We ran PBEsol on BeCl$_3$Cs in Cmc2$_1$ and found that its static ε$_r$ is 5.5. When BiMgO$_3$ in R3 is calculated with r2SCAN, the static ε$_r$ is 20.9. When GaO$_4$ScZn in R3m is calculated with PBEsol, the static ε$_r$ is 16.0. When AgBeO$_4$V in I$\bar{4}$ is calculated with r2SCAN, the static ε$_r$ is 8.3. When RbIrS2 in R-3m (on the lattice of KIrS2) is calculated with r²SCAN+D3(BJ)-ATM, the static ε$_r$ is 9.4. We ran PBEsol on FrLuO2 in P63/mmc and found that its static ε$_r$ is 20.9. When Rb$_4$SSe in P4/mmm is calculated with PBEsol, the static ε$_r$ is 6.2. When BeHgS$_4$Zn$_2$ in I$\bar{4}$2m is calculated with PBEsol, the static ε$_r$ is 10.9. When AuLa$_2$LiO$_2$S$_2$ in P$\bar{4}$m2 is calculated with PBEsol, the static ε$_r$ is 23.8. We ran PBEsol on baddeleyite-type NOTa ((001) plane strained biaxially by +1%) and found that its static ε$_r$ is 27.3. We ran r²SCAN+D4 on pyroxene-type BiGaO$_3$ (-2.4% uniaxial deformation along [001]) and found that its static ε$_r$ is 24.2. When H$_4$KPt$_2$Rb$_3$ in P$\bar{4}$m2 is calculated with r²SCAN+D3(BJ)-ATM, the static ε$_r$ is 6.4.